Calculated properties

At the r²SCAN level, the (01-12) surface of PbCdF6 (R-3) shows an ionization energy of 10.05 eV. At the r²SCAN level, the (100) facet of Co₄SnS₈ (F-43m) (ISPIN = 1) shows an ionization energy of 5.66 eV. According to r²SCAN, the (111) facet of Lu₄Zr₃O₁₂ (P-1) has an ionization energy of 6.34 eV. At the r²SCAN level, the (010) facet of ZnAlON (Pca2₁) shows an ionization energy of 5.77 eV. According to r²SCAN, the (11-20) facet of LiAgI₂ (P3m1) has an ionization energy of 6.21 eV. According to r²SCAN, the (001) facet of LaV₃O₉ (P2₁/m) has an ionization energy of 7.79 eV. At the r²SCAN+rVV10 level, the (100) surface of ZnAs2 (P21/c) shows an ionization energy of 4.57 eV. At the r²SCAN+rVV10 level, the (100) facet of Au₂GeSeS₂ (Cmc2₁) shows an ionization energy of 5.85 eV. At the r²SCAN level, the (010) facet of Sr₂CaO₃ (Fddd) shows an ionization energy of 3.85 eV. According to r²SCAN+U, the (010) surface of CaLaCrTiO6 (Pc) has an ionization energy of 5.37 eV. At the r²SCAN level, the (112) facet of ordered Mg₀.₅Zn₀.₅S (P-4m2) shows an ionization energy of 6.50 eV. At the r²SCAN level, the (100) facet of ZnSc₂O₄ spinel shows an ionization energy of 5.73 eV. At the r²SCAN level, the (10-14) facet of LuSc(BO₃)₂ (R-3) shows an ionization energy of 6.77 eV. According to r²SCAN, the (001) facet of NaInSn₂ (P2₁2₁2₁) has an ionization energy of 3.89 eV. According to r²SCAN, the (100) facet of orthorhombic erbium manganite (remark: 4f levels left out) has an ionization energy of 4.72 eV. At the r²SCAN level, the (100) facet of zircon-type yttrium arsenate shows an ionization energy of 7.78 eV. At the r²SCAN+rVV10 level, the (110) facet of chlorotrifluorosilane (SiClF₃) (Cmc2₁) shows an ionization energy of 8.83 eV. At the r²SCAN level, the (01-12) facet of Mg₃Se₂S (P-3m1) shows an ionization energy of 5.36 eV. According to r²SCAN+rVV10, the (110) facet of chalcopyrite CuBS₂ has an ionization energy of 5.57 eV. According to r²SCAN, the (010) facet of lithium scandium tetrafluoride (LiScF₄) (Pbcn) has an ionization energy of 9.35 eV. At the r²SCAN level, the (010) facet of CsLiZn₃O₄ (Cm) shows an ionization energy of 4.74 eV. At the r²SCAN level, the (110) facet of HfSn₂O₆ (P4₂/mnm) shows an ionization energy of 7.73 eV. At the r²SCAN+rVV10 level, the (100) facet of phosphorus (P) (C2/m) shows an ionization energy of 6.27 eV. According to r²SCAN, the (010) facet of GaAl₂As₃ (Cc) has an ionization energy of 5.50 eV. At the r²SCAN+rVV10 level, the (001) facet of TlBi₂F₇ (P2₁/c) shows an ionization energy of 7.25 eV. According to r²SCAN+rVV10, the (20-1) surface of monoclinic GeAs (C2/m) has an ionization energy of 5.14 eV. At the r²SCAN level, the (010) facet of Cs₄Co₃F₁₀ (Cmce) shows an ionization energy of 3.38 eV. At the r²SCAN+rVV10 level, the (101) surface of TiO(SO4)·H2O (P212121) shows an ionization energy of 7.93 eV. At the r²SCAN level, the (20-1) facet of yttrium sesquichloride (Y₂Cl₃) (C2/m) shows an ionization energy of 3.75 eV. At the r²SCAN level, the (110) facet of copper(I) tetracyanoborate (CuBC₄N₄) (P-43m) shows an ionization energy of 7.28 eV. According to r²SCAN+rVV10, the (010) surface of CsLuCdTe3 (Cmcm) has an ionization energy of 2.72 eV. According to r²SCAN, the (11-20) facet of Bi₃ScO₆ (R-3) has an ionization energy of 4.72 eV.